Task: estimate the r2SCAN+rVV10 result for α-quartz SiO₂(0001), F coverage 9.7 nm⁻², following replacement of 1.4 O nm⁻² with 2 F per replaced O (1.44 nm² slab cell).
Answer: ΔE_vac vs. the unmodified surface (referenced to the potential deep in the slab) 0.01 eV

Q: What does r2SCAN on r2SCAN+rVV10 geometries give for 2H-MoTe2 (P63/mmc) with I on 2.08% of the Te sites (5.4×10²⁰ cm⁻³) (bulk layered crystal, periodic array of neutral dopants, at the undoped r2SCAN+rVV10 lattice, no spin-orbit coupling) (remark: the same calculation in HSE06 missed its lab check)?
A: The conductivity effective mass along c (pristine host, rigid-band model, same electron density) is 0.577 mₑ and the conductivity effective mass perpendicular to c (pristine host, rigid-band model, same electron density) is 0.618 mₑ.

Q: What does rev-vdW-DF2 give for an ordered monolayer of the thiol C6HF5S (R-SH → RS* + ½ H2, R = pentafluorophenyl) on bare Ag(111) (2.78 molecules per nm², 1 per cell) (remark: this kind of calculation missed its lab check; without the metal adatoms that real thiolates bind)?
A: The adlayer thickness from the outermost atom of the uncoated surface to that of the adsorbates, disregarding hydrogen is 6.0 angstrom.

Task: estimate the r2SCAN ΔSCF on HSE06 geometries result for an O atom (bonded to 3 Hf at 1.99 to 2.19 Å; 2.8 Å from the defect's centre; 2.9 Å into the amorphous HfO2 from the SiO2/HfO2 interface nearest the channel's upper face) at an O vacancy (charge 0; 4.5 Å into the amorphous HfO2 from the SiO2/HfO2 interface nearest the channel's upper face) in a stack of HfO₂/SiO₂ on a (001)-oriented silicon substrate (remark: atoms' shifts narrowly missed their lab check; one small model of the interface; a final state kept from drawing electrons into an empty level; includes this model's interface dipole).
Answer: ΔBE of O 1s (reference: mean line inside the a-SiO₂ on top of the channel, defect absent) -1.53 eV

Q: What does PW6B95-D3(BJ)//ωB97X-D3(BJ) give for the gas-phase reaction CrO₂Cl₂ + HN(CH₃)₂ → CrO₂(N(CH₃)₂)Cl + HCl (remark: the same calculation in ωB97M-V missed its lab check on activation energies)?
A: The H(TS) − H(separated reactants) at 298 K on the singlet (S = 0) surface is 33.9 kJ mol⁻¹.

Q: What does rev-vdW-DF2 give for RhF₆* → RhF₅* + F* on Rh(111) precovered with 5.0 C₂H₅/nm² (slab cell with a surface area of 1.01 nm²)?
A: The dTS(Rh-F), breaking bond is 3.28 angstrom, the absolute value of the transition-state imaginary frequency, frozen slab is 21 cm⁻¹, the q_Bader(ads) at the TS is -1.91 e and the ZPE correction to the forward barrier is -0.04 eV.

Task: estimate the DFT (r2SCAN) result for an O atom (of a hydroxyl; neighbours Ga at 1.87 Å (which has 4 O), Zn at 2.01 Å (4 O), Zn at 2.19 Å (5 O); H at 1.027 Å; 1.03 Å from the defect) at interstitial H (charge -1; as a hydroxyl; nearest metals Ga at 2.4 Å, Zn at 2.5 Å, Zn at 2.5 Å, Ga at 2.6 Å and Ga at 2.7 Å) in amorphous GaZnO_x (Ga/Zn = 5/1) (remark: such values missed their lab check; a learned potential made the glass; metals trap two of the electrons; includes a lasting rearrangement of the glass).
Answer: ¹⁷O quadrupole coupling C_Q (eQV_zz/h) -3.30 MHz and EFG tensor asymmetry 0.48

Task: estimate the optB86b-vdW result for a bilayer of MoSiGeN4 (N-Si-N-Mo-N-Ge-N from the bottom) on MoSi2N4 in AbBcBbA CaAbAaC stacking (stacking sequence read from the bottom up, capital letters denote anions, lattice-matched by strain) (remark: not checked against measurements).
Answer: vacuum-aligned VBM (upper-side vacuum) -6.012 eV and CBM vs. vacuum (top surface) -4.614 eV

Task: estimate the DFT (r2SCAN) result for a Si dangling bond backed by two O and one Si near the SiO₂/Si(110) interface (1.4 Å into the amorphous SiO2 from interface 1, total charge 0, reaction: Si-H + HCl → Si-Cl + H2) (remark: one path at one site in one model; not checked against measurements).
Answer: activation barrier in the forward direction 1.27 eV

Task: estimate the hybrid DFT (HSE06) result for Ga on Ge's site next to interstitial F in diamond-cubic Ge in Fd-3m (in its lowest form at each charge).
Answer: lowest eigenvalue of the elastic dipole tensor in charge state 0 (positive for lattice expansion) 4.8 eV, intermediate eigenvalue of the elastic dipole tensor in charge state 0 (positive for lattice expansion) 5.1 eV and maximum eigenvalue of the elastic dipole tensor Pij for q = 0 (positive = expansive) 14.2 eV

Q: What does DFT (r2SCAN) give for C on O's site with added F near the interface of amorphous Al2O3 on amorphous InGaZnO4 (6.3 Å into the amorphous InGaZnO4 from interface 2) (remark: one site in one model; includes a wider rearrangement of the stack; a lower state of another sort isn't counted; an unsure charge correction; its depth differs with its charge; not checked against measurements)?
A: The ΔE of the passivation reaction with F₂ molecules as reference, EF = midgap of a-InGaZnO₄ (ΔE < 0 exothermic) is -2.44 eV and the ΔE of the reaction defect + HF → passivated defect + 1/2 H₂ at EF = midgap of amorphous InGaZnO₄ (ΔE < 0 exothermic) is 0.38 eV.

Task: estimate the rev-vdW-DF2//r2SCAN+rVV10 result for the reaction Ru(dmbd)(CO)3 → Ru(dmbd)(CO)2* + CO* (dissociative adsorption; dmbd = 2,3-dimethylbutadiene) on Pt(111) surface, no adsorbates or surface termination groups (in-plane supercell area 1.07 nm²) (remark: not checked against measurements; a bond of the adsorbed molecule has already changed; its electronic state is in doubt).
Answer: energy of adsorption before reaction, with negative values for bound states -2.40 eV

Task: estimate the r2SCAN ΔSCF result for a complex of a niobium atom occupying a tungsten lattice site and a selenium vacancy (Nb_W–V_Se) in 2H-WSe₂ (2H polytype, at the measured lattice, charge -1, atom: W with 5 Se at 2.50 to 2.54 Å and 1 Nb at 3.11 Å, 2.5 Å from the defect) (remark: such values missed their lab check, which had only other elements).
Answer: W 4f core-level binding energy shift from the defect-free crystal -0.53 eV, initial-state term of ΔEB(W 4f) (defective minus perfect crystal) -0.47 eV and final-state contribution to the W 4f core-level shift relative to the perfect crystal -0.06 eV

Task: estimate the PBE0-D3(BJ)//ωB97X-D3(BJ) result for the product complex of the gas-phase protolysis ScCp2Cl + HCl → ScCpCl2 + CpH (multiplicity = 1) (remark: not checked against measurements).
Answer: relative enthalpy at 298 K (vs. separated reactants) -67.5 kJ mol⁻¹

Task: estimate the rev-vdW-DF2 result for Al/Ru-terminated RuAl(110) with adsorbed Ru(C₂H₅)Cl(CO)₃ (remark: this method missed its lab check; a ligand is bound by another atom than usual).
Answer: formation energy E_f with respect to solid ruthenium and gaseous CH₄, H₂O, HCl and H₂ 2.81 eV

Q: What does PBEsol on HSE06 geometries give for a complex of a silicon atom occupying a hafnium lattice site and interstitial oxygen (Si_Hf–Oᵢ) in HfZrO₄ in No. 7 (polar orthorhombic phase, Hf and Zr in alternate (001) planes, charge +1, spin 1/2, about C1 symmetry, nucleus: Hf with 7 O at 2.02 to 2.28 Å, 3.1 Å from the atom with the most spin) (remark: this charge is never the stable one; the isotropic part lacks core polarization)?
A: The isotropic hyperfine coupling constant of ¹⁷⁷Hf is 11.0 MHz and the ¹⁷⁷Hf dipolar HFC A_dip (A∥ = A_iso + 2A_dip) is 4.86 MHz.

Q: What does DLPNO-CCSD(T)/CBS//B3LYP-D4 plus ωB97M-V/SMD solvation give for nucleophilic cleavage of the Si–Cl bond in Si(SiH₃)₃–Cl (a cluster model for Si following a halogen etch) by the F⁻ anion in aqueous media (associative pathway, 3 additional explicit waters, etchant concentration 1 mol/L) (remark: this method missed its lab check; rough, as its top isn't a saddle)?
A: The ΔG‡ at 25 °C (maximum rise in G from the reactants or any prior minimum) is 37.7 kJ mol⁻¹ and the log10 k (Eyring, per bond, k in s⁻¹, 25 °C, 1 M etchant) is 6.2.

Task: estimate the B2GP-PLYP-D3(BJ)//ωB97X-D3(BJ) result for gaseous Ni(OH)(iPr-amd)⁺ (quartet, cation of: (N,N'-diisopropylacetamidinato)(hydroxo)nickel) (remark: the doublet is spin-contaminated, so the true gap may differ much; a ground state's spin is unsure).
Answer: ΔE_elec (doublet − quartet) 0.07 eV

Q: What does RPBE ΔSCF on r2SCAN+rVV10 geometries give for a C atom (bonded to H and 2 N, and to Ru of the surface; one of 2 alike) of intact adsorbed 1,2,4-triazole on adsorbate-free Ru (0001) facet (adsorbate coverage of 0.99 per nm²) (remark: not checked against measurements)?
A: The core-level C 1s binding-energy shift (relative to C bonded to H and 2 N in gaseous triazole, a mean over 2 such atoms, after adding the adsorbate-free surface's work function) is -1.71 eV.

Q: What does rev-vdW-DF2 give for CHCHCHCC adsorbed on Al/Cu-terminated η2-CuAl(001) (axes b < c < a) (remark: this method missed its lab check; the surface itself rearranges)?
A: The formation energy referenced to gas-phase CH₄ and H₂ is 6.92 eV.

Q: What does r2SCAN+rVV10 give for a C atom (in C8H21N2Si; bonded to 3 H and C; one of 5 alike) of reacted SiH2(NHtBu)2 (split into C8H21N2Si (on Cu and O) and OH (with O from the slab, with no bond to the surface)) on bare (111) face of Cu₂O (adsorbate coverage of 0.81 per nm²) (remark: another termination may be more stable; the surface is metastable, as it has a lower form; includes a rearrangement of the slab; other products may be lower)?
A: The C-H bond length (min) is 1.09 angstrom, the longest C-H bond distance is 1.10 angstrom, the bond distance R(C–C) is 1.52 angstrom and the height above the topmost non-hydrogen atom of the adsorbate-free surface is 1.7 angstrom.

Task: estimate the rev-vdW-DF2 result for Co(CO)4 adsorbed on Co/Si-terminated CoSi(100) precovered with 12.8 H per nm² (1.17 nm² cell) (remark: the layer rearranges into a higher form than its reference, and a lower one may exist; it may split as it lands).
Answer: Bader net charge Q_ads -0.86 e, work-function difference between the surface with and without the adsorbate 0.26 eV and harmonic ν_max of the adsorbate 2046 cm⁻¹

Task: estimate the rev-vdW-DF2 result for an AbA/BcB/CaC/AcA/CbC-stacked 5-layer MoS₂ (stacking written from the bottom layer up, anion sites capitalized) (remark: not checked against measurements; this method probably binds layers somewhat too strongly).
Answer: areal binding energy per interlayer interface 22.69 meV/Å^2

Task: estimate the optB88-vdW//rev-vdW-DF2 result for CH₂CH₂OH adsorbed on the Mo(110) surface with 2.3 preadsorbed acetylacetonate ligands per nm² (1.75 nm² cell, acac: acetylacetonate) (remark: the same calculation in rev-vdW-DF2 missed its lab check on clean surfaces; the layer has a lower arrangement that the search missed; the clean surface was searched harder than the layer; the clean surface's cell may differ in width).
Answer: ΔΔE_ads vs. clean surface (positive = weaker binding) 0.39 eV

Q: What does DFT (r2SCAN) give for interstitial H near the interface of amorphous SiO2 on β-Ga2O3(010) (3.4 Å into the amorphous SiO2 from interface 1, bonded to 1 O at charge +1, bonded to 1 Si at charge -1) (remark: one site in one model; a metastable level in HSE06; its depth differs with its charge; the same calculation in HSE06 missed its lab check)?
A: The ε(0/-1) − E_VBM(β-Ga₂O₃) is 1.69 eV.

Q: What does rev-vdW-DF2 give for SiH₂I₂(a) → SiHI₂(a) + H(a) on Si-terminated t-WSi₂(112) predosed to a coverage of 5.6 I atoms/nm² (slab cell with a surface area of 1.24 nm²) (remark: the layer has a lower arrangement that the search missed; the barrier may be too high, as the path starts above the reactants' lowest state; the surface itself rearranges; the layer rearranges into a higher form than its reference, and a lower one may exist; may include a further rebuilding of the surface; a lower path, on which other bonds change too, may exist)?
A: The dTS(Si-H), breaking bond is 1.63 angstrom, the absolute value of the transition-state imaginary frequency, frozen slab is 415 cm⁻¹, the q_Bader(ads) at the TS is -0.31 e and the ZPE correction to the forward barrier is -0.10 eV.

Q: What does r2SCAN+rVV10 give for the short-circuited Ru(0001)/Pca2_1-HfO₂(111)/Ru(0001) heterostructure (10 cation planes thick, hcp Ru strained to fit the film, abrupt single-domain model, polarization counted from cubic fluorite, at the interface that the polarization points away from) (remark: not checked against measurements)?
A: The distance between the film's outermost cation plane and the first electrode plane is 2.90 angstrom, the vertical buckling in the electrode's terminating layer at the interface is 0.14 angstrom, the net Bader charge on the half of the electrode adjacent to the interface is 1.28 e/nm², the mean Bader charge q_Bader of the film's outermost O is -1.24 e and the max. height of film O above the film's terminating cation layer is 0.98 angstrom.

Q: What does r2SCAN+rVV10 give for zinc blende AlN co-doped with 8.33% Mg and 8.33% Ge on the cation sites (zero stress, one Al₄₀Mg₄Ge₄N₄₈ special quasirandom structure (SQS))?
A: The unit-cell volume per cation site is 21.22 Å3.

Q: What does hybrid DFT (HSE06) give for a complex of a boron atom occupying a gallium lattice site and gallium on the arsenic site (B_Ga–Ga_As) in zinc blende GaAs in No. 216 (charge +1, spin 1/2, about Cs symmetry, nucleus: Ga with 4 As at 2.45 to 2.48 Å, 6.08 Å from the atom with the most spin, mean of 2 alike) (remark: probably depends on the cell's size)?
A: The Voronoi spin population of the atom is 0.014 electrons, the s-orbital spin population in the atom's PAW sphere is 0.001 electrons, the spin-up minus spin-down p occupation in the atom's PAW sphere is 0.010 electrons and the d-orbital spin population in the atom's PAW sphere is 0.002 electrons.

Q: What does optB88-vdW on rev-vdW-DF2 geometries give for an ordered monolayer of the alkyne C20H38 (R-C≡CH → RCC* + ½ H2, R = octadecyl) on clean (110) facet of NiAl (4.33 molecules per square nanometre, with 1 in the computational cell) (remark: this kind of calculation missed its lab check; such changes were mostly too negative; noisy by about 0.05 eV)?
A: The work function shift relative to the uncoated surface is -1.32 eV.

Q: What does r2SCAN+rVV10 give for PH₃/β-Si₃N₄(0001) with 6.0 nm⁻² Si–H and 6.0 nm⁻² NH (adsorbed as the whole molecule, 0.67 per square nanometre) (remark: not checked against measurements)?
A: The E_slab+ads − E_slab − E_ads,free is -0.27 eV.

Q: What does G0W0@ωB97X-D3(BJ)//ωB97X-D3(BJ) give for gaseous ZnEt (name: ethylzinc) (remark: not checked against measurements)?
A: The binding energy of occupied level 7 counted down from the HOMO, degenerate levels counted once is 14.5 eV, the binding energy of occupied level 8 counted down from the HOMO, degenerate levels counted once is 15.1 eV, the binding energy of occupied level 9 counted down from the HOMO, degenerate levels counted once is 16.5 eV, the binding energy of occupied level 10 counted down from the HOMO, degenerate levels counted once is 16.6 eV, the binding energy of occupied level 11 counted down from the HOMO, degenerate levels counted once is 20.0 eV and the binding energy of occupied level 12 counted down from the HOMO, degenerate levels counted once is 23.8 eV.